CdSb6S8I4 (P-1) was studied in r2SCAN+rVV10, where its electron mass (at 7° from [011]) equals 0.24 m_e, its electron mass (at 17° from [1−10]) equals 0.31 m_e and its electron mass (at 14° from [11−1]) equals 0.58 m_e.
C₂₂H₂₅NO₅S (#1) was studied in r2SCAN+rVV10, where its electron mass (at 20° from [110]) equals 18 m_e.
In2 K3 O6 Y1 (#12) was studied in r2SCAN, where its electron mass (along a) equals 0.34 m_e, its electron mass (along b) equals 0.34 m_e and its electron mass (normal to the ab plane) equals 0.48 m_e.
FrOH·H₂O (#36) was studied in r2SCAN, where its electron mass (along a) equals 0.35 m_e, its electron mass (along c) equals 0.37 m_e and its electron mass (along b) equals 0.38 m_e.
C₁₆H₈Br₂F₄N₂ (#2) was studied in r2SCAN+rVV10, where its electron mass (at 15° from [111]) equals 6.2 m_e, its electron mass (at 8° from [01−1]) equals 8.4 m_e and its electron mass (at 12° from a) equals 25 m_e.
F8 Fr3 Te1 (#121) was studied in r2SCAN, where its electron mass (in the ab plane) equals 9.4 m_e and its electron mass (along c) equals 17 m_e.
RbCuPu2S4 (Cmcm) was studied in r2SCAN, where its electron mass (along a) equals 1.5 m_e, its electron mass (along c) equals 16 m_e and its electron mass (along b) equals 20 m_e.
Within r2SCAN, ScCmSe₃ (#63) is found to have an electron mass (along a) of 0.41 m_e, an electron mass (along c) of 0.84 m_e and an electron mass (along b) of 0.85 m_e.
Na3Ba2NpSe6 (C2/m) was studied in r2SCAN+rVV10, where its electron mass (along b) equals 1.7 m_e, its electron mass (at 5° from the normal to the ab plane) equals 2.5 m_e and its electron mass (at 5° from a) equals 14 m_e.
Within r2SCAN, LaMgON (Pca21) is found to have an electron mass (along c) of 0.70 m_e, an electron mass (along a) of 0.83 m_e and an electron mass (along b) of 31 m_e.
Within r2SCAN+rVV10, Ra1 Sr1 Te2 (#166) is found to have an electron mass (in the ab plane) of 0.39 m_e and an electron mass (along c) of 0.38 m_e.
Within r2SCAN, K5ClF4 (R-3m) is found to have an electron mass (in the ab plane) of 0.56 m_e and an electron mass (along c) of 0.57 m_e.
Within r2SCAN+rVV10, Tl2PbNpS4 (P2/m) is found to have an electron mass (along c) of 4.3 m_e and an electron mass (along b) of 4.4 m_e.
Within r2SCAN, As3 O9 Y1 (#9) is found to have an electron mass (at 4° from [10−1]) of 0.60 m_e, an electron mass (along b) of 0.63 m_e and an electron mass (at 20° from [101]) of 0.74 m_e.
Ge2 S1 Se1 (#160) was studied in r2SCAN+rVV10, where its electron mass (in the ab plane) equals 0.33 m_e and its electron mass (along c) equals 0.42 m_e.
Within r2SCAN+rVV10, C₄H₇N₈NaO₃ (#2) is found to have an electron mass (at 17° from b) of 1.4 m_e and an electron mass (at 21° from the normal to the bc plane) of 15 m_e.
S4 Sc1 Tl2 Y1 (#10) was studied in r2SCAN+rVV10, where its electron mass (at 2° from the normal to the ab plane) equals 0.61 m_e, its electron mass (along b) equals 0.78 m_e and its electron mass (at 2° from a) equals 0.96 m_e.
Within r2SCAN+rVV10, Ba3 S7 V2 (#173) is found to have an electron mass (in the ab plane) of 24 m_e and an electron mass (along c) of 2.2 m_e.
Within r2SCAN, CuPO3 (R-3) is found to have an electron mass (in the ab plane) of 0.89 m_e and an electron mass (along c) of 1.2 m_e.
As1 H3 N1 Na1 O3 (#173) was studied in r2SCAN, where its electron mass (in the ab plane) equals 0.49 m_e and its electron mass (along c) equals 0.51 m_e.
Within r2SCAN+rVV10, YPSe3S (P-1) is found to have an electron mass (at 14° from b) of 0.57 m_e, an electron mass (at 19° from the normal to the bc plane) of 0.77 m_e and an electron mass (at 15° from the normal to the ab plane) of 3.0 m_e.
Sn2 Sr1 Te3 (#26) was studied in r2SCAN+rVV10, where its electron mass (along c) equals 0.21 m_e, its electron mass (along a) equals 0.26 m_e and its electron mass (along b) equals 0.39 m_e.
Within r2SCAN, Gd6MgSi2S14 (P3) is found to have an electron mass (in the ab plane) of 2.0 m_e and an electron mass (along c) of 1.1 m_e.
Within r2SCAN+U+rVV10, Br6 Co1 K1 Sc1 (#5) is found to have an electron mass (along b) of 27 m_e.